DFT results

We ran DFT (PBEsol) on SrZrAu2Zn2 [P-3m1, no. 164] and found that its elastic stiffness c33 is 92.12 GPa, its elastic stiffness c44 is 14.30 GPa, its Drude plasma energy ħω_p averaged over directions is 4.182 eV, its ab-plane unscreened plasma frequency is 4.847 eV, its bulk resistivity × MFP, directional mean is 15.62 10⁻¹⁶ Ω m² and its ρλ figure of merit for basal-plane transport is 12.06 10⁻¹⁶ Ω m².
When BeAu2SiTe4 [I-4, no. 82] is calculated with DFT (PBEsol), the elastic stiffness c33 is 76.30 GPa, the elastic stiffness c44 is 32.08 GPa, the Poisson's ratio ν_H in the Hill approximation is 0.322, the longitudinal wave speed c_L in a polycrystal is 3.579 km s⁻¹, the polycrystalline transverse sound velocity is 1.833 km s⁻¹ and the Debye temperature from elastic wave velocities is 204.2 K.
When BaLa2O2 [I4/mmm, no. 139] is calculated with DFT (PBEsol), the elastic stiffness c33 is 31.78 GPa, the elastic stiffness c44 is 4.26 GPa and the Poisson's ratio ν_H in the Hill approximation is 0.289.
When Pb4SnSe2Te3 [R3m, no. 160] is calculated with DFT (PBEsol), the elastic stiffness c33 is 69.56 GPa, the elastic stiffness c44 is 47.24 GPa, the Poisson's ratio ν_H in the Hill approximation is 0.251, the longitudinal wave speed c_L in a polycrystal is 3.300 km s⁻¹, the polycrystalline transverse sound velocity is 1.902 km s⁻¹ and the Debye temperature from elastic wave velocities is 200.4 K.
When Te2As2Se [R-3m, no. 166] is calculated with rev-vdW-DF2, the elastic stiffness c33 is 39.78 GPa, the elastic stiffness c44 is 22.17 GPa and the Poisson's ratio ν_H in the Hill approximation is 0.236.
We ran DFT (PBEsol) on ScHf2N3 [P-3m1, no. 164] and found that its elastic stiffness c33 is 464.2 GPa, its elastic stiffness c44 is 196.0 GPa, its Drude plasma energy ħω_p averaged over directions is 7.145 eV, its ab-plane unscreened plasma frequency is 7.458 eV, its ω_p ∥ c is 6.472 eV and its bulk resistivity × MFP, directional mean is 9.252 10⁻¹⁶ Ω m².
When ScIrSi3 [I4mm, no. 107] is calculated with DFT (PBEsol), the elastic stiffness c33 is 258.8 GPa, the elastic stiffness c44 is 41.28 GPa, the Poisson's ratio ν_H in the Hill approximation is 0.362, the longitudinal wave speed c_L in a polycrystal is 5.409 km s⁻¹, the polycrystalline transverse sound velocity is 2.514 km s⁻¹ and the Debye temperature from elastic wave velocities is 334.2 K.
We ran DFT (PBEsol) on HgSiN2 [I-42d] and found that its elastic stiffness c33 is 242.6 GPa, its elastic stiffness c44 is 110.6 GPa, its Poisson's ratio ν_H in the Hill approximation is 0.306, its longitudinal wave speed c_L in a polycrystal is 5.809 km s⁻¹, its polycrystalline transverse sound velocity is 3.069 km s⁻¹ and its Debye temperature from elastic wave velocities is 444.4 K.
When Ta3V3CN2 [P3m1, no. 156] is calculated with DFT (PBEsol), the elastic stiffness c33 is 463.1 GPa, the elastic stiffness c44 is 113.1 GPa, the Poisson's ratio ν_H in the Hill approximation is 0.276, the longitudinal wave speed c_L in a polycrystal is 6.247 km s⁻¹, the polycrystalline transverse sound velocity is 3.475 km s⁻¹ and the Debye temperature from elastic wave velocities is 504.2 K.
When BaCa4Cd [P4/mmm, no. 123] is calculated with HSE06 hybrid DFT, the elastic stiffness c33 is 22.52 GPa, the elastic stiffness c44 is 13.39 GPa, the Poisson's ratio ν_H in the Hill approximation is 0.263, the longitudinal wave speed c_L in a polycrystal is 3.335 km s⁻¹, the polycrystalline transverse sound velocity is 1.891 km s⁻¹ and the Debye temperature from elastic wave velocities is 180.1 K.
We ran rVV10 on Ta2WPtSe8 [P3m1, no. 156] and found that its elastic stiffness c33 is 49.80 GPa, its elastic stiffness c44 is 8.14 GPa and its Poisson's ratio ν_H in the Hill approximation is 0.287.
When TiRhSi [P63/mmc, no. 194] is calculated with HSE06 hybrid DFT, the elastic stiffness c33 is 285.6 GPa, the elastic stiffness c44 is 43.17 GPa, the Poisson's ratio ν_H in the Hill approximation is 0.350, the longitudinal wave speed c_L in a polycrystal is 6.494 km s⁻¹, the polycrystalline transverse sound velocity is 3.116 km s⁻¹ and the Debye temperature from elastic wave velocities is 435.2 K.